crystal, symmetry, system, method, wavenumber of the lowest-lying optical phonon at the Brillouin zone centre (negative if imaginary) [cm^-1]
Rb2NaP (rubidium sodium phosphide), "P63/mmc, No. 194", +0.75% biaxial strain in the (0001) plane, HSE06 hybrid DFT, 51.91